When SnSrNa2O4 (P-6m2, No. 187) (+1.6% uniaxial deformation along [0001], cell otherwise fixed) is calculated with HSE06@PBE, the calculated band gap is 1.8 eV.
When TiSi2O6 (C2) (-1% biaxial strain in the (100) plane) is calculated with HSE06, the calculated band gap is 6.1 eV.